| formula | space group | system | functional | remark | surface energy [J/m2] |
|---|---|---|---|---|---|
| Sc3As2Se | Immm | (010) surface, 10.8 Å film | PET-OMat-S (machine-learned potential) | - | 0.55 |
| Ta2Mo5 (0001) | R-3m | d_slab = 12.8 Å | HSEsol+SOC | doubtful: it includes the strain energy of another functional's geometry | 3.45 |
| Hf2ZnIn | P4/mmm | (110) surface, 4.3 Å film | r²SCAN+SOC | doubtful: it includes the strain energy of another functional's geometry | 1.61 |
| PbCdOCl2 (010) | P21/c | d_slab = 18.1 Å | DFT-PBEsol | - | 0.19 |
| Ir3CoSi2 (110) | Pmc21 | d_slab = 6.9 Å | DFT-PBEsol | - | 2.56 |
| LaY5Sb6 | C2/m | (010) surface, 6.5 Å film | DFT-r2SCAN | - | 1.22 |
| Sc2Te3 | Fddd | (001) surface, 6.1 Å film | DFT (LDA) | doubtful: it includes the strain energy of another functional's geometry | 0.52 |
| Sc2O (11-20) | P-3m1 | d_slab = 6.4 Å | vdW-DF3-opt1 | doubtful: it includes the strain energy of another functional's geometry | 1.45 |
| TiTaCN (11-20) | R3m | d_slab = 6.1 Å | optB88-vdW | doubtful: it includes the strain energy of another functional's geometry | 3.30 |
| FeCoPt2 (100) | I4/mmm | d_slab = 9.4 Å | DFT-r2SCAN | doubtful: it includes the strain energy of another functional's geometry | 2.31 |
| Rh3Co7 (110) | Amm2 | d_slab = 5.8 Å | DFT-HSE06 | doubtful: it includes the strain energy of another functional's geometry | 1.60 |
| Cu2SiS2Se (010) | Imm2 | d_slab = 22.0 Å | PBEsol+D3(BJ) | doubtful: it includes the strain energy of another functional's geometry | 0.66 |